DFT results

1. gas-phase reaction AlH2Br → AlH + HBr: optB88-vdW//PBE0-D3(BJ) (remark: the same calculation in ωB97M-V missed its lab check) enthalpy change for the reaction at 298 K 265.9 kJ mol⁻¹
2. gaseous Mo(NtBu)2(OH), name: bis(tert-butylimido)(hydroxo)molybdenum: ωB97M-V without VV10//ωB97X-D3(BJ) μ_tot 1.48 D
3. gas-phase dissociative ionization e⁻ + AlH(NMe2) → Al(NMe2) + H⁺ + 2 e⁻: CCSD(T)//ωB97X-D3(BJ) (remark: not checked against measurements) minimum energy thermochemically required for the reaction at 0 K 15.36 eV
4. gaseous WCl5(NCMe)⁻, triplet, anion of: (acetonitrile)pentachlorotungsten: ωB97X-D3(BJ) net atomic charge of tungsten in the Hirshfeld scheme 0.34 e, lowest Hirshfeld partial charge on any Cl atom -0.33 e, highest Hirshfeld charge on any Cl atom -0.30 e, Hirshfeld charge on the acetonitrile ligand 0.17 e, unpaired spin population on tungsten from Hirshfeld analysis 1.49, min. Hirshfeld spin on one Cl atom 0.07
5. gas-phase reaction CH3CH(CH3)NCCHNC(CH3)CH3 → CH3C(CH3)NCHCN + CH3CHCH3: PBE0-D3(BJ) (remark: not checked against measurements) enthalpy change for the reaction at 298 K 182.4 kJ mol⁻¹, ΔS at 298 K and 1 bar 203 J/(mol K)
6. Al(C2H5)3F_ads → Al(C2H5)3_ads + F_ads on aluminum-terminated Al3Ti(110): rev-vdW-DF2 (remark: this method missed its lab check; only an estimate, as no saddle converged; a reactant or product has no intact minimum) reaction barrier measured from the adsorbed reactant 0.79 eV
7. hydroxyl-covered hexagonal La2O3(0001) (OH coverage 10.0 nm⁻²), reaction O-H* + HfCl4 → O-HfCl3* + HCl, 1.20 nm² surface unit cell, gas-phase pressure of 10 Pa: transition-state theory on rev-vdW-DF2//r2SCAN+rVV10 (remark: this method missed its lab check on sticking probabilities; a higher saddle may lie on the way; other bonds change too; the saddle may be that of another motion; the slab has a lower form; the surface has many forms, and lower ones may exist; with estimated vibrations) log10 of the backward rate constant (s⁻¹) at 250 °C 10.5, lg of the reactive collision probability at the surface at 250 °C 0.0
8. Mg segregated at the fcc Cu Σ5 (210)[001] symmetric tilt GB, substitutional (Cu replaced), solute loading 7.0 atoms per nm²: DFT-r2SCAN d_min(Mg-Cu) 2.68 Å, Bader charge of the Mg solute 1.58 e, expansion normal to the boundary relative to the clean boundary 0.47 Å
9. amorphous Al2O3 with 7.2 OH per nm², reaction [C6H6N]* + Mo(CO)6 → [C6H6N]Mo(CO)5* + CO at a full inhibitor layer of aniline (bound by aniline + OH* → C6H6N* + H2O; 4.5 per nm²), less one molecule per cell,, 1.11 nm² cell, gas at 10 Pa: transition-state theory on r2SCAN+rVV10 (remark: not checked against measurements; one patch of a glass that a learned potential made; the slab has a lower form; with estimated vibrations) kB T² d ln k/dT for the reaction from the adsorbed state at 250 °C 1.70 eV, log10 A (s⁻¹), reaction from the adsorbed state, 250 °C 12.3, log10 of the forward rate constant from the adsorbed state (s⁻¹) at 250 °C -4.1, log10 of the backward rate constant (s⁻¹) at 250 °C 6.1, lg of the reactive collision probability at the surface at 250 °C -17.0
10. H_i in low-density a-InGaZnO4 (ρ = 5.24 g/cm³), EF at CBM, ½H2 as reference state, 168-atom structure no. 5: HSE06 (relaxed in HSE06) (remark: a learned potential made the glass; not checked against measurements) formation energy at the most stable site in charge state +1 -0.86 eV, defect formation energy at the lowest-energy site (q = -1, only the hydride counted for q = -1) 0.44 eV, minimum formation energy across sites in the -1 charge state (O–H configuration with two electrons trapped nearby) -0.11 eV
11. electron-induced heterolytic cleavage SiH(OH) → Si(OH)⁺ + H⁻ in the gas phase: r2SCAN-D4//ωB97X-D3(BJ) (remark: not checked against measurements) minimum energy thermochemically required for the reaction at 0 K 9.14 eV
12. one adsorbed silver atom on a dimerized Si(100)-(2×1) surface whose dimer atoms each carry a single hydrogen atom, not reacted with the substrate: rev-vdW-DF2 (remark: the same calculation in r2SCAN+rVV10 missed its lab check) binding energy relative to the free atom (positive = bound) 1.00 eV